Simulation summary

Formula; Case; Method; Remark; Isotropic ¹¹⁹Sn hyperfine coupling constant A_iso [MHz]; Anisotropic ¹¹⁹Sn hyperfine coupling constant b (A∥ = a + 2b) [MHz]
tetragonal rutile stannic oxide; scandium-on-tin substitution, charge 0, spin 1/2, about Cs symmetry, nucleus: Sn with 6 O at 2.01 to 2.18 Å, 2.18 Å from the atom with the most spin; hybrid DFT (HSE06); the isotropic part lacks core polarization; 101; 5.49